DFT results

Zirconium substituting for tantalum in WC-type tantalum nitride (1 in every 18 substituted) was studied in PBEsol, where its a equals 2.935 Å, its unit-cell parameter c equals 2.875 Å, its ⟨d_NN⟩ (dopant site, 6-fold coordination) equals 2.265 Å and its per-atom volume change ΔV/V_0 equals 0.675 %.
Within PBEsol, Hf₅ZrN₆ [No. 12] is found to have an a of 16.55 Å, a b-axis lattice constant of 3.179 Å, a unit-cell parameter c of 5.514 Å and a lattice parameter β (conventional cell) of 109.4 deg.
SiC7 [P-43m] was studied in PBE, where its a equals 3.810 Å.
Within PBE, bismuth substituting for phosphorus (next to 2 Al and 2 Ga) in InGaAl₂P₄ [No. 115] (6.25% Bi doping) is found to have an a of 4.011 Å, a unit-cell parameter c of 11.33 Å, a ⟨d_NN⟩ (dopant site, 4-fold coordination) of 2.652 Å and a per-atom volume change ΔV/V_0 of 2.854 %.
Within LDA, substitutional germanium in In (indium) [No. 139] (1 in every 27 substituted) is found to have an a of 3.273 Å, a unit-cell parameter c of 4.531 Å, a ⟨d_NN⟩ (dopant site, 12-fold coordination) of 3.204 Å and a per-atom volume change ΔV/V_0 of -1.234 %.
Within PBE, Sc₇InN₈ [No. 12] is found to have an a of 11.12 Å, a b-axis lattice constant of 6.415 Å, a unit-cell parameter c of 5.558 Å and a lattice parameter β (conventional cell) of 109.5 deg.
Ge substituting for As (4-fold site) in As2PN5 [Cm] (25% Ge) was studied in r2SCAN, where its a equals 14.68 Å, its b-axis lattice constant equals 2.790 Å, its unit-cell parameter c equals 4.589 Å, its ⟨d_NN⟩ (dopant site, 4-fold coordination) equals 1.806 Å and its per-atom volume change ΔV/V_0 equals -0.366 %.
tetragonal tin monoxide was studied in r2SCAN+rVV10, where its a equals 3.800 Å and its unit-cell parameter c equals 4.756 Å. Experimentally, it has a = 3.81, c = 4.82 Å (B10 type).